Ge3ZnS4 in R-3m by DFT (PBEsol) -> c44 28.69 GPa, Poisson's ratio from the Hill-averaged bulk and shear moduli 0.319, polycrystalline longitudinal elastic wave velocity vl 5.057 km/s, vt (polycrystal) 2.606 km/s, Debye temperature ΘD from the average sound velocity 330.1 K
Al5AgMn4 in P4/mmm by PET-OMat-S (machine-learned potential) -> c44 73.68 GPa, Poisson's ratio from the Hill-averaged bulk and shear moduli 0.290, polycrystalline longitudinal elastic wave velocity vl 6.147 km/s, vt (polycrystal) 3.342 km/s, Debye temperature ΘD from the average sound velocity 461.5 K